- orthorhombic Cu3Te4Cl4 in #64: DFT-HSE06 computed least direct gap 1.26 eV, computed band gap with spin-orbit coupling 1.26 eV
- rhombohedral CsRb2Ag3Bi2 in #166: DFT-HSE06 computed least direct gap 1.77 eV, computed band gap with spin-orbit coupling 1.34 eV
- orthorhombic HfB4O8 in #62: DFT-HSE06 computed least direct gap 5.84 eV, density 5.45 g/cm³, energy above competing phases 35 meV/atom
- triclinic Mn2VS4 in #2: HSE06+D3 computed least direct gap 1.13 eV, density 3.90 g/cm³
- cubic cesium telluride in #225: DFT-HSE06 computed least direct gap 3.10 eV [experiment: Cs2Te (Pnma): band gap 3.3 eV]
- LiCuIn2Te4 in I-4: DFT-HSE06 computed least direct gap 1.58 eV, computed band gap with spin-orbit coupling 1.31 eV
- monoclinic TiTeF8 in #4: r2SCAN+rVV10 computed least direct gap 4.67 eV
- Mg3IrO6 in R3: DFT-r2SCAN computed least direct gap 0.85 eV
- rhombohedral YMn3O5 in #160: DFT-HSE06 computed least direct gap 1.88 eV
- monoclinic CoGaNbO6 in #13: r2SCAN+U computed least direct gap 1.64 eV
- NiCr2ZrO6 in Pca21: r2SCAN+U computed least direct gap 2.80 eV
- monoclinic AgSbTeS in #12: DFT-HSE06 computed least direct gap 1.33 eV, computed band gap with spin-orbit coupling 1.21 eV